1. BaSr3Mg2Sb4 (Cm, #8): evGW@r²SCAN calculated smallest direct gap 1.929 eV
2. PbCd2SeTe2 (Cm, #8): hybrid DFT (HSE06) calculated smallest direct gap 2.057 eV
3. CO2 (R-3m, #166), P = 1.5 GPa: DD-PBE0 calculated smallest direct gap 12.74 eV
4. Zn4InGaO7 (P6_3/mmc, #194), +3% uniaxial deformation along [1-100], cell otherwise fixed: DFT (PBEsol) calculated smallest direct gap 0.885 eV
5. CdB2SiO6 (R-3, #148): hybrid DFT (HSE06) calculated smallest direct gap 6.382 eV, hole mass (harmonic mean over directions) 1.616 m_e, shear modulus (Hill average) 83.47 GPa, Young's modulus (Hill average) 215.8 GPa, elastic constant C11 420.7 GPa, elastic constant C12 129.3 GPa
6. NaBaSF (P4/nmm, #129): DFT (LDA) calculated smallest direct gap 3.017 eV
7. 2H-BaNiO3 (P63/mmc), -0.75% biaxial strain in the (10-10) plane: HSE12s calculated smallest direct gap 3.519 eV
8. Cd2GeSiP4 (I-4, #82), P = 3 GPa: hybrid DFT (HSE06) calculated smallest direct gap 2.003 eV